Formula  Space group  Method  Result
KScTe2O8  No. 15  r²SCAN  nearest neighbours (Te–O) 1.84 Å; nearest neighbours (Sc–O) 2.02 Å; nearest neighbours (K–O) 2.71 Å
Y2IrPt3Si4  P-4m2  r²SCAN  elastic constant (C11) 262 GPa; elastic constant (C12) 116 GPa; elastic constant (C13) 149 GPa; elastic constant (C33) 256 GPa; elastic constant (C44) 80.7 GPa; elastic constant (C66) 83.1 GPa
Fr2TeBr4Cl2  No. 139  r2SCAN+rVV10  electron density of states mass 1.3 m_e; effective density of conduction states at 300 K 3.9e+19 per cm³; distance to the next conduction band 0.93 eV; hole mass 1.5 m_e; hole density of states mass 3.4 m_e; effective density of valence states at 300 K 1.6e+20 per cm³
Sr6PdAu  No. 148  r²SCAN  elastic constant (C15) -0.4 GPa
TiTa3Mn8  P3m1  r²SCAN  resistivity times mean free path along worst axis 35.7 ×10⁻¹⁶ Ω m²
Hf2Zr7  No. 189  r²SCAN  interband ε2 (3 eV) 15; interband ε2 (5 eV) 7.5
Cs2AgGdCl6  No. 225  r2SCAN+rVV10  volume 30 Å³ per atom
CaZn5Ga2  No. 71  r²SCAN  reflectance (450 nm) 64 %; reflectance (550 nm) 55 %; reflectance (633 nm) 59 %; reflectance (650 nm) 60 %
KMg4Mn6O15  No. 229  r2SCAN+U  mean Bader basin volume (K) 20.8 Å³; mean Bader basin volume (Mg) 4.6 Å³; mean Bader basin volume (Mn) 7.1 Å³; mean Bader basin volume (O) 13.4 Å³
NiRhZn2  No. 123  r²SCAN  mean Bader basin volume (Ni) 12.3 Å³; mean Bader basin volume (Rh) 16.1 Å³; mean Bader basin volume (Zn) 10.8 Å³
La2Al4O9  Pbam  r²SCAN  distance to the next valence band 0.00 eV
Ba2Mn3As2O2  No. 139  r²SCAN  states at the Fermi level per eV per atom of its element (Ba 5d) 0.16; states at the Fermi level per eV per atom of its element (Mn 3d) 0.38; states at the Fermi level per eV per atom of its element (As 4s) 0.005; states at the Fermi level per eV per atom of its element (As 4p) 0.011; states at the Fermi level per eV per atom of its element (O 2p) 0.050
BaCa3Pd  No. 221  r²SCAN  elastic constant (C11) 38.9 GPa; elastic constant (C12) 16.7 GPa; elastic constant (C44) 12.0 GPa
CeIr2  No. 227  r²SCAN  states at the Fermi level per eV per atom of its element (Ce 5d) 0.71; states at the Fermi level per eV per atom of its element (Ce 4f) 2.04; states at the Fermi level per eV per atom of its element (Ir 5d) 0.48
LiRhS4  No. 14  HSE06  theoretical least direct gap 1.41 eV; theoretical band gap with spin-orbit coupling 0.52 eV; theoretical least direct gap with spin-orbit coupling 1.42 eV
BaSr3Ti4O12  No. 107  r2SCAN shifted to the HSE06 gap  refractive index at 589 nm (across c) 2.32; refractive index at 589 nm (along c) 2.28